Calculated properties

1. La3SbAs2 (space group Immm, no. 71): r2SCAN+rVV10 G-modulus 40.1 GPa, modulus of elasticity in tension 100 GPa, Poisson's ratio ν 0.25, mass per unit volume 6.10 g cm⁻³, bulk modulus (K) 65.8 GPa, universal anisotropy factor AU 0.97
2. Cu4As (space group I4/m, no. 87): r²SCAN G-modulus 36.3 GPa, modulus of elasticity in tension 100 GPa, Poisson's ratio ν 0.38, mass per unit volume 8.73 g cm⁻³, bulk modulus (K) 137 GPa, universal anisotropy factor AU 0.62